DFT results

r²SCAN+rVV10 gives corundum-type Mg₄Nb₂O₉(0001) grown on cubic BeSe(110) a work of separation of 0.379 J/m², a shortest distance across of 2.72 Å and an interface dipole of -0.0966 eV. r²SCAN+rVV10 gives cubic SrTiO₃(100) grown on cubic MnSe(100) a work of separation of 1.12 J/m², a shortest distance across of 2.27 Å and an interface dipole of -3.36 eV. r²SCAN+rVV10 gives C15 ScNi₂(111) grown on hexagonal Mg(0001) a work of separation of 2.68 J/m², a shortest distance across of 2.44 Å and a contact potential of 0.909 eV. r²SCAN+rVV10 predicts that GaSe(0001) [P6₃/mmc] grown on TiO₂(110) [P4₂/mnm] has a work of separation of 0.265 J/m², a shortest distance across of 3.06 Å and an interface dipole of -0.0250 eV. r²SCAN+rVV10 gives orthorhombic P(010) grown on tetragonal Ba₂ZnN₂(110) a work of separation of 0.589 J/m², a shortest distance across of 3.24 Å and an interface dipole of 1.71 eV. r²SCAN+rVV10 predicts that monoclinic LuNbO₄(110) grown on cubic BaS(100) has a work of separation of 0.960 J/m², a shortest distance across of 2.63 Å and an interface dipole of 0.0309 eV. r²SCAN+rVV10 predicts that hexagonal C(0001) grown on orthorhombic GeAsSe(001) (remark: this method failed a lab check: work of separation) has a work of separation of 0.206 J/m². r²SCAN+rVV10 gives cubic NaBr(100) grown on zinc-blende AlSb(100), lattice match 2 a work of separation of 0.249 J/m², a shortest distance across of 2.53 Å and an interface dipole of -0.911 eV. r²SCAN+rVV10 predicts that fcc Pt(111) grown on cubic CoSi₂(111) has a work of separation of 4.35 J/m², a shortest distance across of 2.26 Å and a contact potential of 0.567 eV. r²SCAN+rVV10 predicts that α-Pt₂Si(100) grown on orthorhombic Cu₃Sn(001) has a work of separation of 2.42 J/m², a shortest distance across of 2.45 Å and a contact potential of 0.709 eV. r²SCAN+rVV10 predicts that tetragonal Sn(110) grown on TiSi₂(010) [Fddd], lattice match 4 has a work of separation of 1.74 J/m², a shortest distance across of 2.77 Å and a contact potential of 0.183 eV. r²SCAN+rVV10 gives orthorhombic ZrPtGe(100) grown on stannite Ag₂ZnSnS₄(110), lattice match 2 (remark: this method failed a lab check: work of separation) a work of separation of 3.08 J/m². r²SCAN+rVV10 gives Fm-3m Au(111) on P63/mcm Ti5Si3(0001) a work of separation of 3.45 J/m², a shortest distance across of 2.45 Å and a contact potential of 2.48 eV. r²SCAN+rVV10 predicts that cubic HfRu(110) grown on orthorhombic Pd₃B(001) has a work of separation of 4.22 J/m², a shortest distance across of 2.05 Å and a contact potential of -0.428 eV. r²SCAN+rVV10 gives Ag(001) on top of SrO-terminated SrTiO₃(001) (cubic perovskite structure) (remark: this method failed a lab check: a work of adhesion's change between two substrates) a work of separation of 0.690 J/m², a work of adhesion (at most twice the metal's surface energy) of 0.685 J/m² and a contact angle of 118 degrees. r²SCAN+rVV10 gives the VTe₂ bilayer (remark: this method failed a lab check: work of separation) a work of separation of 0.359 J/m². r²SCAN+rVV10 predicts that rhombohedral PdCoO₂(011̄2) grown on fcc Cu(100), lattice match 4 has a work of separation of 2.32 J/m², a shortest distance across of 1.91 Å and a contact potential of 0.430 eV. r²SCAN+rVV10 gives hexagonal Pr(0001) grown on hexagonal Nd(0001) a work of separation of 1.74 J/m², a shortest distance across of 3.60 Å and a contact potential of 0.0189 eV. r²SCAN+rVV10 gives tetragonal Sn(100) grown on tetragonal Sr₂TiO₄(001) (remark: this method failed a lab check: work of separation) a work of separation of 0.635 J/m². r²SCAN+rVV10 gives cubic SrO(100) grown on tetragonal AlInP₂(112) [zincblende (110)], lattice match 2 a work of separation of 0.564 J/m², a shortest distance across of 1.74 Å and an interface dipole of -1.50 eV. r²SCAN+rVV10 gives rhombohedral KHoS₂(101̄4) grown on hexagonal BeO(101̄0) a work of separation of 1.14 J/m², a shortest distance across of 2.23 Å and an interface dipole of -0.789 eV. r²SCAN+rVV10 predicts that Pb(001) on top of TaN(101̄0) (tungsten carbide structure) has a work of separation of 0.780 J/m², a work of adhesion (at most twice the metal's surface energy) of 0.777 J/m², a contact angle of 48.3 degrees and a spacing of 2.55 Å. r²SCAN+rVV10 predicts that cubic SrS(100) grown on cubic NbRuSb(110), lattice match 2 has a work of separation of 0.922 J/m², a shortest distance across of 2.66 Å and an interface dipole of -1.52 eV. r²SCAN+rVV10 gives cubic SrSe(100) grown on trigonal BaMg₂Bi₂(0001) a work of separation of 0.710 J/m², a shortest distance across of 2.70 Å and an interface dipole of -0.876 eV. r²SCAN+rVV10 gives tetragonal InGaP₂(112) [zincblende (110)] grown on rhombohedral RbLaSe₂(101̄4) a work of separation of 0.411 J/m², a shortest distance across of 2.71 Å and an interface dipole of 1.08 eV. r²SCAN+rVV10 predicts that rhombohedral Sb₂Te₃(0001) grown on rhombohedral RbHoS₂(112̄0) has a work of separation of 0.304 J/m², a shortest distance across of 3.34 Å and an interface dipole of 0.477 eV. r²SCAN+rVV10 gives orthorhombic CoB(210) grown on chalcopyrite CaGeN₂(001) (remark: this method failed a lab check: work of separation) a work of separation of 2.96 J/m². r²SCAN+rVV10 gives trigonal ZrS₂(0001) grown on X₁-La₂SiO₅(101̄) a work of separation of 0.341 J/m², a shortest distance across of 2.85 Å and an interface dipole of 0.105 eV. r²SCAN+rVV10 gives fcc Rh(111) grown on fcc Th(111) a work of separation of 4.98 J/m², a shortest distance across of 2.47 Å and a contact potential of 1.61 eV. r²SCAN+rVV10 predicts that orthorhombic Cu₂SnTe₃(121) grown on tetragonal Mo₅Si₃(101) has a work of separation of 2.48 J/m², a shortest distance across of 2.51 Å and a contact potential of 0.562 eV. r²SCAN+rVV10 gives hexagonal LiO(112̄0) grown on cubic Lu₂O₃(110) a work of separation of 1.72 J/m², a shortest distance across of 1.84 Å and an interface dipole of 0.0935 eV. r²SCAN+rVV10 predicts that C2/c Y2SiO5(10-1) on Pa-3 MgSe2(100) has a work of separation of 1.06 J/m², a shortest distance across of 2.02 Å and an interface dipole of -1.31 eV.